## CdCl2-type cobalt dichloride
optB86b-vdW results
remark: in its own antiferromagnetic order
net spin moment: 0.00 μB/atom

## L12 Zr$_{3}$Al
r²SCAN+D4 results
net spin moment: 0.00 μB/atom

## hexagonal pentatitanium trisilicide
LDA results
net spin moment: 0.00 μB/atom

## monazite europium orthophosphate
revPBE+D3 results
net spin moment: 1.00 μB/atom